Calculated properties

bare W(110), reaction [C5H4N]* + Mo(NtBu)2(NMe2)2 → NMe2* + [C5H4N]Mo(NtBu)2(NMe2)* (Mo(NtBu)2(NMe2)2 = bis(tert-butylimido)bis(dimethylamido)molybdenum) at a full inhibitor layer of pyridine (bound by pyridine → C5H4N* + ½ H2; 4.7 per nm²), 1.48 nm² cell, gas at 10 Pa by transition-state theory on rev-vdW-DF2//r2SCAN+rVV10 (remark: not checked against measurements; from a constrained structure, not a true saddle; the final products' energy is unknown; with estimated vibrations) → log10 of the net rate per site in s⁻¹ at 150 °C, ignoring competing reactions -65.5, log10 of the net rate per site in s⁻¹ at 250 °C, ignoring competing reactions -54.3, log10 of the net rate per site in s⁻¹ at 350 °C, ignoring competing reactions -46.6
amorphous SiO2 with 4.1 OH/nm², reaction [C2H3O2]* + Hf(OtBu)4 → OtBu* + [C2H3O2]Hf(OtBu)3 (Hf(OtBu)4 = tetrakis(tert-butoxo)hafnium) at a full inhibitor layer of acetic acid (bound by AcOH + OH* → C2H3O2* + H2O; 3.4 per nm²), less one molecule per cell,, 1.45 nm² cell, gas at 10 Pa by transition-state theory on ωB97M-V//r2SCAN+rVV10 (remark: not checked against measurements; one patch of a glass that a learned potential made; the slab has a lower form; with estimated vibrations) → log10 of the net rate per site in s⁻¹ at 150 °C, ignoring competing reactions -0.8, log10 of the net rate per site in s⁻¹ at 250 °C, ignoring competing reactions -1.8, log10 of the net rate per site in s⁻¹ at 350 °C, ignoring competing reactions -2.5